* NiVF (space group R3m), -2.25% biaxial strain in the (0001) plane, other dimensions held: PBEsol density of states within about 0.2 eV of the Fermi level 0.840 states/eV per atom, mean Fermi velocity 2.983 10⁵ m/s, energy relative to the unstrained cell 12.38 meV/atom, mean in-plane stress, positive in tension -9.532 GPa